Computed values

a-InGaZnO<sub>4</sub> cooled at a rate of 3 × 10¹² K/s, Ga atom (neighbours O at 1.81, 1.91 and 1.96 Å; nearest metal Zn at 3.05 Å; 1.8 Å from the defect) with the most spin in its sphere at an O vacancy (charge +1; the missing O was bonded to 2 Ga and 1 Zn; nearest metals Ga at 1.8 Å, Zn at 2.0 Å, Ga at 2.6 Å, Ga at 3.0 Å and Zn at 3.5 Å) by r²SCAN (remark: not checked against measurements; a learned potential made the glass; this method's Ga and In couplings were 30 to 70% too small in two measured radicals; the isotropic part lacks core polarization; this form is never the stable one in HSE06) → a<sub>iso</sub> for ⁶⁹Ga 2638 MHz, ⁶⁹Ga principal HFCC (smallest in magnitude) 2565 MHz, ⁶⁹Ga hyperfine coupling A<sub>yy</sub> (intermediate-magnitude principal value) 2566 MHz, ⁶⁹Ga hyperfine coupling A<sub>zz</sub> (largest-magnitude principal value) 2781 MHz